Calculated properties

Calculations on trigonal AuBi2 (space group P-3m1, no. 164) with r2SCAN+rVV10 yield an interband ε2 (0.5 eV) of 61, an interband ε2 (0.75 eV) of 79, an interband ε2 (1 eV) of 93, an interband ε2 (1.25 eV) of 61, an interband ε2 (1.5 eV) of 32 and an interband ε2 (2 eV) of 21.
With DFT (r2SCAN), we obtain for rhombohedral CaNi6Al12 (space group R-3m, no. 166) an interband ε2 (0.5 eV) of 64, an interband ε2 (0.75 eV) of 54, an interband ε2 (1 eV) of 41, an interband ε2 (1.25 eV) of 36, an interband ε2 (1.5 eV) of 40 and an interband ε2 (2 eV) of 32.
With r2SCAN+rVV10, we obtain for hexagonal ordered YTe0.5Se0.5 (space group P63/mmc, no. 194) an interband ε2 (3 eV) of 3.1 and an interband ε2 (5 eV) of 6.7.
With DFT (r2SCAN), we obtain for monoclinic Sc6As3P2S (space group C2/m, no. 12) an interband ε2 (0.5 eV) of 0.67, an interband ε2 (0.75 eV) of 1.6, an interband ε2 (1 eV) of 3.8, an interband ε2 (1.25 eV) of 8.2, an interband ε2 (1.5 eV) of 9.4 and an interband ε2 (2 eV) of 11.
With DFT (r2SCAN), we obtain for tetragonal Sc5PtAg4 (space group P4/mmm, no. 123) an interband ε2 (0.5 eV) of 55, an interband ε2 (0.75 eV) of 19, an interband ε2 (1 eV) of 9.6, an interband ε2 (1.25 eV) of 7.2, an interband ε2 (1.5 eV) of 6.8 and an interband ε2 (2 eV) of 6.1.
With DFT (r2SCAN), we obtain for monoclinic Mg3In2Sn2 (space group C2/m, no. 12) an interband ε2 (0.5 eV) of 38, an interband ε2 (0.75 eV) of 27, an interband ε2 (1 eV) of 28, an interband ε2 (1.25 eV) of 33, an interband ε2 (1.5 eV) of 32 and an interband ε2 (2 eV) of 38.
With DFT (r2SCAN), we obtain for tetragonal Sc4Ir3In (space group P4/mmm, no. 123) an interband ε2 (0.5 eV) of 43, an interband ε2 (0.75 eV) of 54, an interband ε2 (1 eV) of 46, an interband ε2 (1.25 eV) of 30, an interband ε2 (1.5 eV) of 19 and an interband ε2 (2 eV) of 9.5.
With DFT (r2SCAN), we obtain for tetragonal CaRh4Sb2 (space group P42/mnm, no. 136) an interband ε2 (0.5 eV) of 42, an interband ε2 (0.75 eV) of 28, an interband ε2 (1 eV) of 35, an interband ε2 (1.25 eV) of 35, an interband ε2 (1.5 eV) of 30 and an interband ε2 (2 eV) of 24.
With DFT (r2SCAN), we obtain for Sc6Au2ON (space group Fm-3m) an interband ε2 (0.5 eV) of 33, an interband ε2 (0.75 eV) of 16, an interband ε2 (1 eV) of 15, an interband ε2 (1.25 eV) of 14, an interband ε2 (1.5 eV) of 14 and an interband ε2 (2 eV) of 19.
With DFT (r2SCAN), we obtain for EuYbSn (space group P63/mmc) an interband ε2 (0.5 eV) of 25, an interband ε2 (0.75 eV) of 24, an interband ε2 (1 eV) of 18, an interband ε2 (1.25 eV) of 18, an interband ε2 (1.5 eV) of 17 and an interband ε2 (2 eV) of 18.
Calculations on CrFeRh2 (space group Pmmm) with DFT (r2SCAN) yield an interband ε2 (0.5 eV) of 77, an interband ε2 (0.75 eV) of 74, an interband ε2 (1 eV) of 61, an interband ε2 (1.25 eV) of 57, an interband ε2 (1.5 eV) of 55 and an interband ε2 (2 eV) of 36.
Calculations on orthorhombic ZrGa6Al (space group Cmmm, no. 65) with DFT (r2SCAN) yield an interband ε2 (0.5 eV) of 94, an interband ε2 (0.75 eV) of 81, an interband ε2 (1 eV) of 74, an interband ε2 (1.25 eV) of 54, an interband ε2 (1.5 eV) of 49 and an interband ε2 (2 eV) of 37.